First-principles data

We ran HSE06 on an interstitially incorporated N2 molecule in amorphous indium-gallium oxide (In:Ga molar ratio of 1:2) (relative to N2 gas with E_F at the conduction band minimum, for a void-adjacent site whose q = 0 configuration is molecular N2 with neither N metal-bound) (remark: a learned potential made the glass; not checked against measurements; without dispersion; one site in one model) and found that its formation energy (charge 0) is 1.53 eV.

When a substitutional fluorine impurity (F_O) in amorphous In-Ga-Zn-O of composition In:Ga:Zn = 1:2:1 (on a threefold O site with Ga neighbors at 1.88, 1.93 and 1.98 Å in the pristine host, Fermi energy at the conduction band edge, with respect to ½F2 and ½O2) is calculated with r2SCAN (remark: a learned potential made the glass; not checked against measurements; one site in one model), the formation energy (charge +1) is -1.07 eV.

We ran r²SCAN+rVV10//rev-vdW-DF2 on RuCl2(CO) on Ru/Si-terminated RuSi(110) (CsCl prototype) (remark: the same calculation in rev-vdW-DF2 missed its lab check) and found that its formation energy (against Ru(s), CH4(g), H2O(g), HCl(g) and H2(g)) is 0.07 eV.

When H adatom on Rh(111) precovered with 7.9 CO per nm² (lateral cell area: 1.01 nm²) is calculated with RPBE//rev-vdW-DF2 (remark: the same calculation in rev-vdW-DF2 missed its lab check on clean surfaces), the formation energy (against H2(g)) is -0.18 eV and the change in adsorption energy from the clean surface (positive if weaker) is 0.19 eV.

When CH3CH(CH)NC(CH3)NCH(CH3)CH3 on the mixed aluminum/cobalt-terminated CoAl (110) surface is calculated with r²SCAN+rVV10//rev-vdW-DF2 (remark: the same calculation in rev-vdW-DF2 missed its lab check; the program warned about an electronic state; the slab's lower magnetic state isn't used), the formation energy (against CH4(g), NH3(g) and H2(g)) is 6.40 eV.

We ran HSE06 (relaxed in HSE06) on a substitutional fluorine impurity (F_O) in amorphous In-Ga-Zn-O of composition In:Ga:Zn = 3:1:1 (oxygen position formerly bound to zinc (1.91 Å) and indium (2.02, 2.03 Å), electron chemical potential at the CBM, atomic references ½F2 and ½O2) (remark: a learned potential made the glass; not checked against measurements; one site in one model; the ion has left its site, so it's more like an interstitial near a neutral vacancy; includes a lasting rearrangement of the glass) and found that its formation energy (charge -1) is 1.19 eV.

We ran r²SCAN+rVV10//rev-vdW-DF2 on Ru(cyclo[C(CH2)CHCHCHCH])(MeCp) adsorbed on Ru(0001) (remark: the same calculation in rev-vdW-DF2 missed its lab check) and found that its formation energy (against Ru(s), CH4(g) and H2(g)) is 11.40 eV.

When the SiBr3–TiSi2(131) adsorption system (Strukturbericht C54 substrate, Si/Ti termination, Miller indices in the a < b < c setting) is calculated with rev-vdW-DF2 (remark: this method missed its lab check; some starts fell apart, so it may be short-lived), the formation energy (against HBr(g), SiH4(g) and H2(g)) is -4.73 eV.

We ran r2SCAN on one added water molecule (whole or as two hydroxyls) in amorphous In-Ga oxide (In:Ga = 1:5) (at a site beside a void where it rests at charge 0 as two hydroxyls, with O bonded to Ga at 1.85 Å, Ga at 2.17 Å, and O bonded to Ga at 1.87 Å, Ga at 1.94 Å, Fermi level at the conduction band minimum, against water vapour) (remark: a learned potential made the glass; not checked against measurements, and a related check on crystals missed; without dispersion; one site in one model) and found that its formation energy (charge 0) is -0.73 eV.

When F on O's site in amorphous InGaZnO4 (at an O site originally bonded to Zn at 1.97 Å, Ga at 2.01 Å, In at 2.11 Å, In at 2.54 Å, Fermi level at the conduction band minimum, against ½F2 and ½O2) is calculated with HSE06 (remark: a learned potential made the glass; not checked against measurements; one site in one model; includes a lasting rearrangement of the glass; a lower form of another sort isn't counted), the formation energy (charge -1) is 0.51 eV.

We ran r2SCAN on N on O's site in amorphous In-Zn oxide (In:Zn = 1:1) (at an O site originally bonded to In at 2.10 Å, In at 2.14 Å, In at 2.17 Å, In at 2.18 Å, Fermi level at the conduction band minimum, against ½N2 and ½O2) (remark: a learned potential made the glass; not checked against measurements, and a related check on crystals missed; a single hole may be bound too weakly; one site in one model) and found that its formation energy (charge 0) is 4.96 eV.

We ran RPBE//rev-vdW-DF2 on the SiF3/Mo(111) adsorption system (remark: the same calculation in rev-vdW-DF2 missed its lab check) and found that its formation energy (against HF(g), SiH4(g) and H2(g)) is -4.48 eV.

When Ti(CH3CH(CH3)O)3N adsorbed on N/Ti-terminated TiN(100) is calculated with r²SCAN+rVV10//rev-vdW-DF2 (remark: the same calculation in rev-vdW-DF2 missed its lab check), the formation energy (against Ti(s), CH4(g), H2O(g), NH3(g) and H2(g)) is 0.23 eV.

We ran HISS on an N vacancy near the interface of SiO2 on Si3N4 (0.3 Å into the amorphous Si3N4 from interface 2, at a site bonded to 3 Si, Fermi level at the VBM of amorphous Si3N4, against N2 molecules) (remark: one site in one model; not checked against measurements) and found that its formation energy (charge +1) is 0.56 eV, its formation energy (charge 0) is 4.44 eV and its formation energy (charge -1) is 6.97 eV.

We ran r²SCAN+rVV10//rev-vdW-DF2 on atomic Sc adsorbed on Sc/Si-terminated ScSi(010) (axes c < a < b) (remark: the same calculation in rev-vdW-DF2 missed its lab check; the program warned about an electronic state) and found that its formation energy (against Sc(s)) is 1.45 eV.

We ran RPBE//rev-vdW-DF2 on CH3N(CH3)NH on the mixed hafnium/nitrogen-terminated HfN (100) surface (remark: the same calculation in rev-vdW-DF2 missed its lab check; the program warned about an electronic state) and found that its formation energy (against CH4(g), NH3(g) and H2(g)) is 2.97 eV.

We ran r²SCAN+rVV10//rev-vdW-DF2 on Rh(CO)* on the Si-terminated RhSi(011) surface (MnP structure type, axes b < a < c) (remark: the same calculation in rev-vdW-DF2 missed its lab check) and found that its formation energy (against Rh(s), CH4(g), H2O(g) and H2(g)) is 1.54 eV.

We ran HSE06 (relaxed in HSE06) on an interstitial O2 molecule in 4:1:1 amorphous In-Ga-Zn oxide (ratio In:Ga:Zn) (E_F at CBM, vs. O2(g), site bordering a void, molecular O2 with S = 1 for q = 0, one O without metal bonds, the other with O–In bond length 2.48 Å) (remark: a learned potential made the glass; not checked against measurements, and a related check on crystals missed; without dispersion; one site in one model) and found that its formation energy (charge 0) is 1.55 eV.

When Sc(cyclo[C(CH2)CHCHCHCH]) adsorbed on Al/Sc-terminated Al3Sc(111) is calculated with rev-vdW-DF2 (remark: this method missed its lab check), the formation energy (against Sc(s), CH4(g) and H2(g)) is 4.62 eV.

When an interstitially incorporated N2 molecule in amorphous indium-gallium oxide (In:Ga molar ratio of 3:1) (at a site beside a void where it rests at charge 0 as an N2 molecule, with N bonded to In at 2.60 Å, and N bonded to In at 2.49 Å, Fermi level at the conduction band minimum, against N2 gas) is calculated with HISS (remark: a learned potential made the glass; not checked against measurements; without dispersion; one site in one model), the formation energy (charge 0) is 1.93 eV.

We ran RPBE//rev-vdW-DF2 on Al(N(CH3)2)(iPr-amd) adsorbed on Al-terminated θ-CuAl2(001) (iPr-amd: N,N'-diisopropylacetamidinate) (remark: the same calculation in rev-vdW-DF2 missed its lab check) and found that its formation energy (against Al(s), CH4(g), NH3(g) and H2(g)) is 9.42 eV.

We ran rev-vdW-DF2 on the CCCHO/Cu(111) adsorption system (remark: this method missed its lab check) and found that its formation energy (against CH4(g), H2O(g) and H2(g)) is 5.93 eV.

When oxygen vacancy near the a-HfO2/a-SiO2 interface (2.7 Å from interface 1 on the amorphous HfO2 side, bonded to 3 Hf atoms, E_F at the valence-band top of amorphous HfO2, relative to molecular O2) is calculated with r2SCAN (remark: one site in one model; includes a wider rearrangement of the stack; not converged with the cell's size; a lower structure may be missing; not checked against measurements), the formation energy (charge +2) is -0.11 eV.

When Al(CH3)2Cp adsorbed on Al-terminated RuAl(100) is calculated with r²SCAN+rVV10//rev-vdW-DF2 (remark: the same calculation in rev-vdW-DF2 missed its lab check), the formation energy (against Al(CH3)2Cp(g)) is -1.59 eV and the formation energy (against Al(s), CH4(g) and H2(g)) is 6.30 eV.

We ran HSE06 on N on O's site in amorphous In-Zn oxide (In:Zn = 5:1) (at an O site originally bonded to Zn at 2.07 Å, In at 2.16 Å, In at 2.19 Å, In at 2.33 Å, Fermi level at the conduction band minimum, against ½N2 and ½O2) (remark: a learned potential made the glass; not checked against measurements, and a related check on crystals missed; one site in one model; includes a lasting rearrangement of the glass) and found that its formation energy (charge +1) is 4.89 eV.

We ran optB88-vdW//rev-vdW-DF2 on Si* on Ir(111) with 7.8 pre-adsorbed Si* per nm² (lateral cell area: 1.03 nm²) (remark: the same calculation in rev-vdW-DF2 missed its lab check on clean surfaces) and found that its formation energy (against SiH4(g) and H2(g)) is -0.57 eV and its change in adsorption energy from the clean surface (positive if weaker) is 0.91 eV.

When AlH(N(CH3)2) adsorbed at the Al/Ir-terminated (110) face of IrAl is calculated with optB88-vdW//rev-vdW-DF2 (remark: the same calculation in rev-vdW-DF2 missed its lab check; a bond is so stretched that an adsorbate may be little more than its pieces), the formation energy (against Al(s), CH4(g), NH3(g) and H2(g)) is -0.96 eV.

When O vacancy close to the Si(001)/SiO2 interface (3.1 Å into the amorphous SiO2 from interface 2, site bonded to 2 Si, E_F at the VBM of Si, vs. O2 molecules) is calculated with HSE06 (remark: one site in one model; probably a metastable form; the defect moves or rebonds away from this site; not converged with the cell's size; not checked against measurements), the formation energy (charge +2) is 7.19 eV.

We ran HISS on a substitutional nitrogen impurity (N_O) in amorphous In-Ga-Zn-O of composition In:Ga:Zn = 10:1:1 (O site with Zn–O = 2.03 Å and In–O = 2.13, 2.16, 2.37 Å before defect formation, E_F = E_CBM, chemical potentials from ½N2 and ½O2) (remark: a learned potential made the glass; not checked against measurements, and a related check on crystals missed; one site in one model; includes a lasting rearrangement of the glass) and found that its formation energy (charge +1) is 5.50 eV.

When H interstitial near the interface of coherent Si0.5Ge0.5 on Si(001) (7.4 Å into the Si0.5Ge0.5 from interface 1, bonded to 1 Ge + 1 Si at charge +1, bonded to 1 Si at charge -1, Fermi level at the VBM of Si0.5Ge0.5, against H2 molecules) is calculated with HSE06 (remark: one site in one model; not checked against measurements), the formation energy (charge +1) is 1.33 eV, the formation energy (charge 0) is 1.86 eV and the formation energy (charge -1) is 1.79 eV.

We ran PBEsol on a single Al adatom on the fcc Al (111) surface (ideal truncation of the bulk crystal) (remark: not checked against measurements) and found that its formation energy (against the bulk) is 0.98 eV.

We ran r²SCAN+rVV10//rev-vdW-DF2 on Ti(CH3)2 adsorbed on the (110) facet of Al3Ti with Al as the terminating layer (remark: the same calculation in rev-vdW-DF2 missed its lab check) and found that its formation energy (against Ti(s), CH4(g) and H2(g)) is 0.44 eV.